Ta_Ti at the 180° (100) domain wall in tetragonal BaTiO3, epitaxially strained to SrTiO3 (a and b fixed), charge state q = +1, defect at fractional coordinates (0.5, 0.5, 0.5) of the non-polar parent cell, one defect per 65 Å² of wall, planar wall motion by r2SCAN+rVV10 (remark: not checked against measurements; uncorrected for its images' field, which can attract the wall) -> energy barrier for the domain wall to step through the defect in the easier direction 0.223 eV, domain-wall step barrier through the defect, harder direction 0.223 eV
La(Hf) substitutional point defect at the 180° domain wall with (010) wall plane in FE orthorhombic Pca2_1 HfO2, tetragonal pattern kept, polar layers in register, +1% biaxial strain transverse to the polar axis, charge -1, defect at (0, 0, 0) (non-polar parent cell), 1 defect per 53 Å² of wall, path with O staying inside its cation tetrahedron by PBEsol on r2SCAN+rVV10 geometries (remark: not checked against measurements; uncorrected for its images' field, which can attract the wall) -> energy barrier for the domain wall to step through the defect in the easier direction 0.206 eV, domain-wall step barrier through the defect, harder direction 0.363 eV, highest overall energy barrier for domain-wall motion past the defect in the easier direction 0.510 eV, overall energy barrier for the domain wall to pass the defect, harder direction 0.539 eV
Y_Ga substitutional defect at the 180° DW on (11-20) in wz-GaN, (11-20) armchair IDB, defect in the 0 charge state, 114 Å² of wall per defect, wall constrained to stay flat while moving by r2SCAN+rVV10 (remark: not checked against measurements) -> energy barrier for the domain wall to step through the defect in the easier direction 1.990 eV, domain-wall step barrier through the defect, harder direction 1.991 eV, highest overall energy barrier for domain-wall motion past the defect in the easier direction 2.408 eV, overall energy barrier for the domain wall to pass the defect, harder direction 2.409 eV, DW migration barrier, defect-free, same wall area 2.263 eV
Mg(Hf) substitutional point defect at the 180° domain wall with (100) wall plane in FE orthorhombic Pca2_1 HfO2, tetragonal pattern inverted, polar layers in register, defect in charge state -2 at (0, 0, 0) (non-polar parent cell), wall coverage 1 per 51 Å², O-crossing path for wall motion through the cation plane by PBEsol on r2SCAN+rVV10 geometries (remark: not checked against measurements; uncorrected for its images' field, which can attract the wall) -> energy barrier for the domain wall to step through the defect in the easier direction 0.028 eV, domain-wall step barrier through the defect, harder direction 0.499 eV, highest overall energy barrier for domain-wall motion past the defect in the easier direction 0.431 eV, overall energy barrier for the domain wall to pass the defect, harder direction 0.499 eV